Calculated properties

At the DFT-HSE06 level, KGeSb (P3m1, no. 156) shows an electron effective mass m* of 0.08 m₀.

At the EV93 level, BiSeO (I4/mmm, no. 139) (remark: doubtful) shows an electron effective mass m* of 0.30 m₀.

According to DFT-r2SCAN, ordered Mg0.25Cd0.5Hg0.25S (P3m1, no. 156) has an electron effective mass m* of 0.15 m₀.

According to DFT-PBEsol, MgLiCuSnS4 (I-4, no. 82) has an electron effective mass m* of 0.23 m₀.

According to DFT-PBEsol, InGaSe2 (Pmn21) has an electron effective mass m* of 0.17 m₀.

According to DFT-PBEsol, KB2AsO6 (R-3) has an electron effective mass m* of 1.04 m₀.

At the OFR2 level, ordered Cs0.25Rb0.5K0.25H (Cmmm, no. 65) shows an electron effective mass m* of 0.52 m₀.

According to DFT-PBEsol, K2SrSnS4 (potassium strontium tin sulfide) (I-42m, no. 121) has an electron effective mass m* of 0.36 m₀.

At the BEEF-vdW level, GaB2P2Sb (P3m1, no. 156) shows an electron effective mass m* of 0.24 m₀.

At the OFR2 level, GaZrCN (R3m, no. 160) shows an electron effective mass m* of 0.45 m₀.

At the DFT-r2SCAN level, ordered Sc0.875Ga0.125N (I4/mmm, no. 139) shows an electron effective mass m* of 0.27 m₀.

At the WC level, K3AuS2 (potassium gold sulfide) (R-3c, no. 167) shows an electron effective mass m* of 0.51 m₀.

At the DFT-r2SCAN level, CaInO2I (C2/m, no. 12) shows an electron effective mass m* of 0.34 m₀.

According to DFT-HSE06, magnesium boron nitride (P4/mmm, no. 123) has an electron effective mass m* of 0.32 m₀.

According to BEEF-vdW, Ca2PtH4 (calcium platinum hydride) (I4/mmm, no. 139) has an electron effective mass m* of 0.20 m₀.

At the DFT-PBEsol level, Cs2SeF2BrCl3 (Fmm2) shows an electron effective mass m* of 0.77 m₀.

According to DFT (LDA), CsSnFBr2 (P2_1/m, no. 11) has an electron effective mass m* of 0.46 m₀.

According to DFT-r2SCAN, CsInO2 (cesium indium oxide) (R-3m, no. 166) has an electron effective mass m* of 0.31 m₀.

At the DFT-r2SCAN level, K3BO3 (P6_3/m, no. 176) shows an electron effective mass m* of 0.92 m₀.

According to DFT-HSE06, ordered Cd0.6Zn0.4S0.2Te0.8 (Imm2, no. 44) has an electron effective mass m* of 0.12 m₀.

According to rVV10, ZrTeS4 (P2/m, no. 10) (remark: doubtful) has an electron effective mass m* of 0.26 m₀.

According to DFT-PBEsol, CaGeTe2 (R-3m, no. 166) has an electron effective mass m* of 0.19 m₀.

At the DFT-PBEsol level, Sr3PbO4 (Pm-3m) shows an electron effective mass m* of 0.31 m₀.

According to DFT (LDA), Li4NCl (R-3m, no. 166) (+0.5% (0001) biaxial strain) has an electron effective mass m* of 0.41 m₀.